Computed values

BaY2Te4 in Pnma was studied in r2SCAN+rVV10, where its average electron effective mass equals 0.46 mₑ.
Within r2SCAN+U, Li4ZnFeO6 in C2, #5 is found to have an average electron effective mass of 5.90 mₑ.
CaSn2Se3 in P-3m1, #164 was studied in r2SCAN+rVV10, where its average electron effective mass equals 0.22 mₑ.
Within r2SCAN+rVV10, K2NaGaP2 in Ibam is found to have an average electron effective mass of 0.75 mₑ.
Within r2SCAN+U, CsVOF3 in Pbam, #55 is found to have an average electron effective mass of 10.00 mₑ.
NaCaFeH6 in F-43m, #216 was studied in r2SCAN meta-GGA, where its average electron effective mass equals 3.10 mₑ.
Cs3Sc3SnS8 in R-3m, #166 was studied in r2SCAN+rVV10, where its average electron effective mass equals 0.35 mₑ.
Bi2GaTaO7 in Imma was studied in r2SCAN meta-GGA, where its average electron effective mass equals 0.55 mₑ.
K2AgCuCl4 in Imma was studied in r2SCAN+rVV10, where its average electron effective mass equals 0.46 mₑ.
Within r2SCAN meta-GGA, CaAg2P4O12 in P4/nbm, #125 is found to have an average electron effective mass of 0.50 mₑ.
C12H8CdN10S2 in Aea2, #41 was studied in r2SCAN+rVV10, where its average electron effective mass equals 2.70 mₑ.
CaZrSe3 in Pnma was studied in r2SCAN+rVV10, where its average electron effective mass equals 0.56 mₑ.